Simulation summary

the reaction CCHCHCHCCHC* + O* → CCHCCHCHCC* + OH* on Ru(10-11) was studied in rev-vdW-DF2 (remark: this method missed its lab check), where its E_TS − E_IS, with the reactants adsorbed separately as the initial state equals 1.75 eV.

the reaction Mo((CH3)3CN)2(N(CH3)2)2* + O* → Mo(CH3C(CH2)(CH3)N)((CH3)3CN)(N(CH3)2)2* + OH* on Mo(110) was studied in r2SCAN+rVV10//rev-vdW-DF2 (remark: the same calculation in rev-vdW-DF2 missed its lab check), where its E_TS − E_IS, with the reactants adsorbed separately as the initial state equals 1.66 eV.

Within optB88-vdW//rev-vdW-DF2, the reaction RhCl(CO)2* + Si* → Rh(CO)2* + SiCl* on Rh(211) (remark: the same calculation in rev-vdW-DF2 missed its lab check; the barrier may be too low, as DFT didn't follow the whole path; a much lower path may exist) is found to have an E_TS − E_IS, with the reactants adsorbed separately as the initial state of 1.45 eV.